Simulation summary

C2Mn2Sr [No. 139] / DFT-r2SCAN / unscreened free-carrier plasma energy ħω_p: 3.42 eV / minimum unscreened plasma energy over polarizations: 1.12 eV / lowest plasmon excitation energy: 8.18 eV / opaque-surface solar absorptance α_sol: 58 % / daylight transmission at 10 nm thickness: 44 % / width of the energy range where the principal components of Re ε differ in sign: 0.17 eV
InIrPdZr [No. 216] / DFT-r2SCAN / density of states at the Fermi energy: 0.56 per eV per atom
Cu2GaMg [No. 194] / DFT-r2SCAN / bare plasma frequency ω_pl: 7.13 eV / Fermi-surface rms average of v_F: 10.8 ×10⁵ m/s / ρ·λ: 10.7 ×10⁻¹⁶ Ω m² / plasma frequency along the direction where it is lowest: 5.55 eV / largest principal plasma frequency: 7.80 eV / ρ_0λ along the best axis: 9.21 ×10⁻¹⁶ Ω m²
IrO12Yb6 [No. 148] / DFT-r2SCAN / average Bader volume per Yb atom: 12.1 Å3 / average Bader volume per Ir atom: 11.0 Å3 / average Bader volume per O atom: 13.3 Å3
AlMg5Y6 [No. 65] / DFT-r2SCAN / width of the energy range where the principal components of Re ε differ in sign: 0.00 eV / ⟨ε_2^inter⟩ (800–2500 nm): 21
Mg3Rh3Si8 [No. 216] / DFT-HSE06 / theoretical E_g: 0.0 eV
K2NiP2 [No. 63] / DFT-HSE06 / theoretical smallest valence-to-conduction band separation at the same k-point: 1.87 eV / theoretical band gap in the presence of spin-orbit coupling: 1.85 eV
C4H18N2O9P2Zn [P-1] / r²SCAN+rVV10 / effective mass of electrons at an angle of 20° to the normal of the (100) plane: 0.89 m_0 / effective mass of electrons at an angle of 26° to the crystallographic b axis: 0.95 m_0 / effective electron mass at 21° to the ab-plane normal: 1.3 m_0
HfSc2Zn5 [No. 139] / DFT-r2SCAN / N_3d(E_F) of Sc in states/(eV·Sc atom): 1.11 / N_5d(E_F) of Hf in states/(eV·Hf atom): 0.55 / N_3d(E_F) of Zn in states/(eV·Zn atom): 0.012
AmLi6O6 [No. 166] / DFT-r2SCAN / m*_DOS (electrons): 23 m_0 / effective DOS N_c (T = 300 K): 2.7e+21 per cm³ / energy separation to the next conduction band of the same spin: 0.95 eV / effective mass of holes: 30 m_0 / density of states effective mass of holes: 15 m_0 / valence-band effective DOS at 300 K: 1.5e+21 per cm³
CeLi2Rb2Te4 [No. 12] / r²SCAN+rVV10 / average Bader charge of Rb: 0.79 e / average Bader charge of Li: 0.87 e / average Bader charge of Ce: 1.71 e / average Bader charge of Te: -1.26 e
AcBa2O6Pu [No. 14] / r²SCAN+U / minimum plutonium–oxygen bond distance d_min: 2.14 Å / minimum actinium–oxygen bond distance d_min: 2.47 Å / minimum barium–oxygen bond distance d_min: 2.67 Å
Y3Zr2Sb3 [P63/mcm] / r²SCAN+rVV10 / magnetic moment: 0.0 μB per atom
Pb2MoO3F4 [Cc] / DFT-r2SCAN / minimum molybdenum–oxygen bond distance d_min: 1.71 Å / minimum molybdenum–fluorine bond distance d_min: 2.12 Å / minimum lead–fluorine bond distance d_min: 2.32 Å
CoGaRh6 [No. 12] / DFT-r2SCAN / Ga 4p PDOS per atom integrated over occupied states: 2.2 / gallium 4p band centre (filled states only, Fermi level at zero): -4.14 eV
GaNaO5U [No. 15] / r²SCAN shifted to the HSE06 gap / zero-frequency electronic refractive index: 1.92 / high-frequency dielectric constant ε_∞: 3.68 / n(589 nm): 1.97 / optical anisotropy Δn in the long-wavelength limit: 0.034 / double refraction for 589 nm light: 0.044 / constringence: 25
CuScZr [No. 107] / DFT-r2SCAN / theoretical E_g: 0.0 eV
B2Ir2RhSc [No. 65] / DFT-r2SCAN / d(log moment)/d(log volume): 1.35 / bulk modulus −V(∂P/∂V): 258 GPa
CaGe2Mg [No. 62] / DFT-r2SCAN / electric field gradient (EFG) V_zz at calcium nuclei: -1.76 ×10²¹ V/m² / calcium electric field gradient (EFG) asymmetry parameter: 0.27 / magnitude of the Ca quadrupole coupling constant: 1.74 MHz / highest-frequency Ca NQR line: 0.369 MHz / electric field gradient (EFG) V_zz at magnesium nuclei: 0.65 ×10²¹ V/m² / magnesium electric field gradient (EFG) asymmetry parameter: 0.74
Ga3Ir5 [No. 65] / DFT-r2SCAN / minimum iridium–gallium bond distance d_min: 2.51 Å / Ir–Ir nearest-neighbor distance: 2.68 Å
Cl8Mn3Sn [No. 166] / r²SCAN+U+rVV10 / magnetic moment: 0.0 μB per atom
BaF12V4 [No. 139] / r²SCAN+U / magnetic moment: 0.0 μB per atom
Cl7KTi2 [No. 11] / r²SCAN+U+rVV10 / magnitude of the Ti quadrupole coupling constant: 35.4 MHz / highest-frequency Ti NQR line: 7.59 MHz
LaO6Se2Tl [No. 15] / r²SCAN with spin–orbit coupling / E_g (r2SCAN+SOC): 4.00 eV
EuReH9 [Cmcm] / DFT-r2SCAN / electric field gradient (EFG) V_zz at europium nuclei: -5.12 ×10²¹ V/m² / europium electric field gradient (EFG) asymmetry parameter: 0.66 / magnitude of the Eu quadrupole coupling constant: 112 MHz / highest-frequency Eu NQR line: 31.3 MHz / electric field gradient (EFG) V_zz at rhenium nuclei: -2.14 ×10²¹ V/m² / rhenium electric field gradient (EFG) asymmetry parameter: 0.37
C4H2CoN2O5S [No. 4] / DFT-HSE06 / theoretical E_g: 3.3 eV
Fe2NiPd [No. 139] / DFT-r2SCAN / N_3d(E_F) of Fe in states/(eV·Fe atom): 0.71 / N_3d(E_F) of Ni in states/(eV·Ni atom): 0.45 / N_4d(E_F) of Pd in states/(eV·Pd atom): 0.15
Cs2AgHoCl6 [Fm-3m] / r²SCAN+rVV10 / conduction-band effective mass: 0.39 m_0
MnPd5Zn6 [No. 71] / DFT-r2SCAN / electric field gradient (EFG) V_zz at manganese nuclei: 4.57 ×10²¹ V/m² / manganese electric field gradient (EFG) asymmetry parameter: 0.37 / magnitude of the Mn quadrupole coupling constant: 36.5 MHz / highest-frequency Mn NQR line: 10.7 MHz
CuNa5O2S [No. 123] / DFT-r2SCAN / Cu 3d PDOS per atom integrated over occupied states: 9.5 / barycentre of the filled part of the Cu 3d band referenced to the valence band edge E_v: -1.51 eV / O 2p PDOS per atom integrated over occupied states: 5.3 / barycentre of the filled part of the O 2p band referenced to the valence band edge E_v: -2.51 eV / S 3p PDOS per atom integrated over occupied states: 5.4 / barycentre of the filled part of the S 3p band referenced to the valence band edge E_v: -1.46 eV
AgBaBiTe3 [No. 11] / r²SCAN+rVV10 / bulk-to-shear modulus ratio: 1.90 / longitudinal elastic wave velocity (v_l): 2.94 km s⁻¹ / sound velocity v_T (shear mode): 1.64 km s⁻¹ / average speed of sound: 1.82 km s⁻¹ / Debye temperature: 167 K / amorphous limit of the lattice thermal conductivity: 0.33 W m⁻¹ K⁻¹
AuCr2V3 [No. 123] / DFT-r2SCAN / unscreened free-carrier plasma energy ħω_p: 3.48 eV / minimum unscreened plasma energy over polarizations: 3.08 eV / lowest plasmon excitation energy: 12.93 eV / opaque-surface solar absorptance α_sol: 42 % / daylight transmission at 10 nm thickness: 15 % / width of the energy range where the principal components of Re ε differ in sign: 0.00 eV